Computed values

Task: estimate the r²SCAN result for NiPd5Si3 (space group Amm2).
Answer: bulk modulus 190 GPa

Q: What does HISS give for MgTi$_{2}$Sn (space group P4/mmm)?
A: The bulk modulus is 100 GPa.

Q: What does GGA-PBEsol give for YSc$_{2}$InN$_{4}$ (space group C2/m)?
A: The bulk modulus is 190 GPa.

Task: estimate the EAM (force field) result for Pt$_{6}$Cu$_{5}$Al (space group Cmmm) (remark: doubtful: it relaxed to a cell whose proportions differ from the given one's by over 8%).
Answer: bulk modulus 192 GPa

Q: What does GGA-PBEsol give for CsAgO (space group I4/mmm)?
A: The bulk modulus is 25 GPa.

Task: estimate the GGA-PBEsol result for Hf$_{5}$Mn$_{4}$Ru (space group P4/mmm).
Answer: bulk modulus 176 GPa

Q: What does GGA-PBEsol give for Hf2ZrTiN4 (space group P3m1)?
A: The bulk modulus is 274 GPa.

Task: estimate the r²SCAN result for YbPt$_{3}$ (space group Pm$\bar{3}$m).
Answer: bulk modulus 182 GPa

Task: estimate the GGA-PBEsol result for SrRh$_{2}$O$_{6}$ (space group P$\bar{3}$1m) (remark: doubtful).
Answer: bulk modulus 96 GPa

Q: What does GGA-PBEsol give for ScPtCu (space group I4mm)?
A: The bulk modulus is 144 GPa.

Task: estimate the SevenNet-0 (machine-learned potential) result for Hf$_{2}$CuGe$_{2}$ (space group C2/m).
Answer: bulk modulus 130 GPa

Q: What does PET-OMat-S (machine-learned potential) give for HfTi3Mn2 (space group P4/mmm)?
A: The bulk modulus is 124 GPa.

Task: estimate the MACE-MPA-0 (machine-learned potential) result for MgLaSn (space group P4/nmm).
Answer: bulk modulus 51 GPa

Q: What does GGA-PBEsol give for Zr2In (space group Cmcm)?
A: The bulk modulus is 108 GPa.

Q: What does PET-OMat-S (machine-learned potential) give for Mn$_{3}$Fe$_{4}$Co$_{2}$Ni (space group Pmmm)?
A: The bulk modulus is 72 GPa.

Q: What does GGA-PBEsol give for GaSeS (space group P1)?
A: The bulk modulus is 27 GPa.

Task: estimate the r²SCAN result for MnP-type molybdenum monoarsenide.
Answer: bulk modulus 179 GPa

Q: What does PET-OMAD-S (machine-learned potential) give for MgPb7SeS7 (space group Cm)?
A: The bulk modulus is 51 GPa.

Q: What does PET-OMAD-S (machine-learned potential) give for Ba$_{2}$Sr$_{2}$Cu (space group P4/mmm)?
A: The bulk modulus is 14 GPa.

Q: What does PET-OMAD-S (machine-learned potential) give for HfNb3Rh12 (space group Im-3m)?
A: The bulk modulus is 240 GPa.

Task: estimate the GGA-PBEsol result for Ag5Cu (space group P4/mmm).
Answer: bulk modulus 124 GPa

Task: estimate the SevenNet-l3i5 (machine-learned potential) result for Nb$_{3}$V$_{3}$GeSi$_{2}$ (space group P$\bar{6}$2m).
Answer: bulk modulus 179 GPa

Q: What does GGA-PBEsol give for In$_{5}$Ga$_{2}$P$_{6}$As (space group Cm)?
A: The bulk modulus is 69 GPa.

Q: What does GGA-PBEsol give for Y$_{3}$MnAl$_{3}$Si$_{2}$ (space group P$\bar{6}$2m) (remark: not the ground state)?
A: The bulk modulus is 98 GPa.

Q: What does PET-OMat-S (machine-learned potential) give for IrIn$_{5}$ (space group I4/mcm)?
A: The bulk modulus is 65 GPa.

Task: estimate the MACE-MPA-0 (machine-learned potential) result for Au$_{5}$Cu$_{3}$ (space group P4/mmm).
Answer: bulk modulus 131 GPa

Task: estimate the GGA-PBEsol result for Ba$_{2}$InPbP (space group P2$_{1}$/m).
Answer: bulk modulus 20 GPa

Task: estimate the GGA-PBEsol result for Sc4Ta2B3C (space group P1).
Answer: bulk modulus 117 GPa

Q: What does PET-OMAD-S (machine-learned potential) give for Sn$_{4}$GeC$_{3}$ (space group Cm)?
A: The bulk modulus is 84 GPa.

Q: What does SevenNet-l3i5 (machine-learned potential) give for Ir7NiSn3Ge (space group Cm)?
A: The bulk modulus is 204 GPa.

Task: estimate the PET-OMat-S (machine-learned potential) result for ScNiZnAl (space group Imm2).
Answer: bulk modulus 109 GPa

Q: What does GGA-PBEsol give for Co3Ni5 (space group Cmmm)?
A: The bulk modulus is 236 GPa.